1. amorphous InGaZnO_x (In/Ga/Zn molar ratio 1/1/2), O atom (bonded to 1 Ga and 2 Zn; 3.06 Å from the defect) at an O vacancy holding one H (charge +1; as H on metal; the missing O was bonded to 1 Ga and 3 Zn; nearest metals Zn at 1.8 Å, Zn at 1.8 Å, Zn at 2.2 Å, Ga at 2.7 Å and Zn at 3.3 Å): r2SCAN meta-GGA (remark: not checked against measurements; a learned potential made the glass; without the cell's charged background, about 0.2 eV higher per unit of positive charge; with the core hole its sign may differ) initial-state O 1s binding-energy shift (relative to its element's mean in the defect-free film) -0.19 eV, initial-state O 1s binding-energy shift (relative to the same atom without the defect) 0.27 eV
2. bare monoclinic HfO2(-111), W atom (in Cl5W; bonded to 5 Cl, and to O of the surface) of reacted WCl6 (split into Cl5W (on Hf and O) and Cl (on Hf)), coverage 0.76 per nm²: r2SCAN ΔSCF on r2SCAN+rVV10 geometries (remark: its lab check passed, but had no case like this; its calibration, in a metal, may not carry over; other products may be lower; less sure, as electrons probably drifted into a level that the hole pulls down; less sure for a transition metal in a compound) core-level W 4f7/2 binding energy (from the vacuum level of the adsorbate-free surface, calibrated to one measured line) 41.07 eV
3. CH3CH2I* → CH2CH2I* + H* step on the (0001) facet of Ru precovered with 2.9 TMM per nm², 1.02 nm² cell, tmm: trimethylenemethane: RPBE//rev-vdW-DF2 (remark: further bonds break past the saddle) energy of the transition state relative to the gas-phase reactant 2.48 eV
4. clean Rh(111) surface, band of the antisymmetric C-H stretch of CH2 bonded to C and Zn (mixed with the antisymmetric C-H stretch of CH3 bonded to C; one mode per cell) at the reacting site after the step ZnEt2 → ZnEt* + Et*, supercell cross-section 1.0 nm²: r2SCAN+rVV10 (remark: not checked against measurements; the product may have lower forms) infrared intensity (per cell, field normal to the surface) 0.2 km/mol
5. bond scission step SiI3* → SiI2* + I* on the Co/Si-terminated (100) facet of CoSi at an initial coverage of 7.7 O* per nm², cell cross-section 1.17 nm^2: rev-vdW-DF2 (remark: the layer has a lower arrangement that the search missed; the saddle has no imaginary mode on a rigid slab; the surface itself rearranges; counts from the reactant's rearranged layer) zero-point correction to the forward barrier -0.01 eV
6. the reaction SiH4* → SiH3* + H* on Si-terminated PtSi(011) (axes b < a < c) precovered with 17.7 Pt per nm², 1.58 nm² cell: optB88-vdW//rev-vdW-DF2 (remark: the same calculation in rev-vdW-DF2 missed its lab check on clean surfaces' barriers; the saddle has no imaginary mode on a rigid slab) energy of the transition state relative to the gas-phase reactant -0.20 eV
7. (101) surface of α-cristobalite SiO2 with 4.9 Q³ silanols/nm², band of the bend of OH bonded to Si (mixed with the Si-O stretch of OH bonded to Si; the 4th highest in wavenumber of 4 such; one mode per cell) at the reacting site after the step O-Ru(C5H5)* + HCOOH → O-Ru(O2CH)* + CpH (earlier: RuCp2 binds at O-H and loses Cp as CpH), supercell cross-section 1.6 nm²: DFT (PBEsol) (remark: not checked against measurements; the product may have lower forms) infrared intensity (per cell, field normal to the surface) 41 km/mol
8. wurtzite GaN in P63mc, #186, F-Zn pair (F_i–Zn_Ga), global-minimum configuration found for each charge state: r2SCAN meta-GGA (remark: the pair may not be bound; not checked against measurements) relaxation volume (charge -2, Fermi level at the valence band top) 10.6 Å³, relaxation volume (charge -2, Fermi level at the conduction band bottom) -0.8 Å³, slope of the formation energy with tensile biaxial strain in the (001) plane (charge -2, Fermi level at the valence band top) -151 meV/%, slope of the formation energy with tensile strain under uniaxial stress along [100] (charge -2, Fermi level at the valence band top, minimum over orientations) -59 meV/%, slope of the formation energy with tensile strain under uniaxial stress along [100] (charge -2, Fermi level at the valence band top, maximum over orientations) -47 meV/%
9. diamond-cubic Ge in Fd-3m, #227, substitutional Co impurity, at the measured lattice, charge -1, spin 1, about C3v symmetry, nucleus: Ge with 4 Ge at 2.45 to 2.47 Å, 3.97 Å from the atom with the most spin, mean of 3 alike: DD-PBE0 on HSE06 geometries (remark: a mean over unlike nuclei or directions; sensitive to the k-mesh; the isotropic part lacks core polarization) isotropic ⁷³Ge hyperfine coupling a -4.51 MHz, axial ⁷³Ge hyperfine coupling b (A∥ = a + 2b) 0.28 MHz
10. amorphous In-Ga oxide (In:Ga = 1:1), O atom (bonded to 3 Ga at 1.86 to 1.99 Å), defect-free, quenched sample 8: LAK on r2SCAN geometries (remark: such values missed their lab check; a learned potential made the glass) quadrupole coupling C_Q of ¹⁷O 5.29 MHz
11. restructured clean m-ZrO2(001) after adsorption of 11.2 HCl molecules per nm², removal of one surface atom as ZrCl4(g), 1.07 nm^2 surface supercell: RPBE//r2SCAN+rVV10 (remark: not checked against measurements; a rebuilt layer, which a real surface needn't reach; an upper bound) removal energy (at the easiest site found, with any ligands taken from the surface) -0.21 eV
12. amorphous indium zinc oxide with an atomic In:Zn ratio of 2:1, O atom (neighbours In at 2.12 Å (which has 6 O), In at 2.12 Å (3 O), In at 2.13 Å (5 O), In at 2.42 Å (6 O); 2.65 Å from the defect) at an O vacancy holding two H (charge 0; as two H on metals; the missing O was bonded to 4 In; nearest metals In at 1.7 Å, In at 2.4 Å, In at 2.4 Å, In at 2.8 Å and Zn at 3.7 Å): HSE06 ΔSCF on r2SCAN geometries (remark: not checked against measurements; a learned potential made the glass; includes a lasting rearrangement of the glass) core-level O 1s binding-energy shift (relative to its element's mean in the defect-free film) 0.15 eV
13. hydroxylated β-Ga2O3(010) bearing 5.8 terminal and 5.8 bridging OH groups per nm², reaction O-H* + ZnEt2 → O-ZnEt* + C2H6 (first ligand exchange), slab area 1.37 nm² per cell: RPBE//r2SCAN+rVV10 (remark: not checked against measurements) adsorption energy before reaction (negative if bound) 0.47 eV, reaction energy (from the separated reactants to the separated products) -1.42 eV, reaction energy (from the separated reactants to the separated products, at the best site found) -1.36 eV, reaction energy (from the separated reactants to the adsorbed products, before desorption) -1.09 eV, desorption energy of the gaseous product -0.33 eV
14. Al7BN8 in Cm, #8, Sr incorporated on the B sublattice, ordered alloy, chemical potentials referenced to the elemental phases: HSE06 hybrid DFT (remark: not checked against measurements) formation energy with Fermi level in mid gap 0.49 eV, most stable charge with Fermi level in mid gap -1 e, formation energy with Fermi level at valence band top (charge +1) 1.79 eV, formation energy with Fermi level at valence band top (charge 0) 2.38 eV, formation energy with Fermi level at valence band top (charge -1) 3.01 eV
15. θ-Al2O3 in C2/m, #12, N-Ga pair (N_O–Ga_Al), charge -1, at a 4-fold site of O, Cs symmetry, atom: the defect's N, with 1 Ga and 3 Al as neighbours: r2SCAN meta-GGA single-atom (Einstein) wavenumber (stiffest axis, with all other atoms held) 869 cm-1, single-atom (Einstein) wavenumber (middle axis, with all other atoms held) 667 cm-1, single-atom (Einstein) wavenumber (softest axis, with all other atoms held) 617 cm-1
16. amorphous indium gallium oxide with an atomic In:Ga ratio of 1:5, O atom (bonded to 2 Ga at 1.78 to 1.80 Å), undefected host, quenched structure no. 3: LAK on r2SCAN geometries (remark: such values missed their lab check; a learned potential made the glass) quadrupole coupling C_Q of ¹⁷O 4.07 MHz